Computed values

At the r²SCAN level, tetragonal lanthanum tin nitride La<sub>3</sub>SnN<sub>2</sub> (space group I4/mmm) (under 2 GPa pressure) shows a density of states within about 0.2 eV of the Fermi level of 0.492 states/eV per atom. At the r²SCAN level, trigonal Nb-W-Mo compound Nb<sub>4</sub>W<sub>2</sub>Mo<sub>3</sub> (space group P-3m1) shows a density of states within about 0.2 eV of the Fermi level of 0.548 states/eV per atom. According to DFT-LDA, tetragonal Sc-Fe-Al compound Sc<sub>4</sub>FeAl<sub>3</sub> (space group P4/mmm) (biaxially strained by +2.4% in the (001) plane, cell otherwise fixed) has a density of states within about 0.2 eV of the Fermi level of 0.459 states/eV per atom. According to optB88-vdW, Mg5PdIn2 (space group I4/mmm) (+1% biaxial strain in the (001) plane, other dimensions held) (remark: doubtful) has a density of states within about 0.2 eV of the Fermi level of 0.332 states/eV per atom.